Crystal  Case  Functional  Remark  Result
nitrogen incorporated in place of oxygen in the amorphous InGaZnO4 network  O site, pre-defect nearest-neighbor distances 1.92 Å (Zn), 1.95 Å (Zn), 2.09 Å (In), 2.22 Å (Zn)  HISS  a learned potential made the glass; not checked against measurements, and a related check on crystals missed; one site in one model  (−/+) thermodynamic transition level below the conduction band edge 1.15 eV; (−/+) thermodynamic transition level above the valence band edge 2.31 eV
(101)-oriented α-cristobalite SiO2 with a single-silanol surface concentration of 4.9 × 10¹⁴ cm⁻²  C atom (in C2H6O2Si; bonded to 3 H and O; one of 2 alike) of the adsorbed product of the step O-Si(nPr)(OMe)2* + H → O-Si(OMe)2* + C3H8 (earlier: Si(nPr)(OMe)3 binds at O-H and loses OMe as MeOH), coverage 0.61 × 10¹⁴ cm⁻²  r2SCAN on r2SCAN+rVV10 geometries  the product may have lower forms  net Bader charge of the carbon atom in the ground state 0.47 e; net Bader charge of the core-ionized carbon atom, core-hole charge included -0.57 e; core-hole-induced increase in the adsorbate's Bader electron count (overestimates CT) 0.09; range (max − min) of C 1s shifts over like atoms in the initial-state approximation 0.10 eV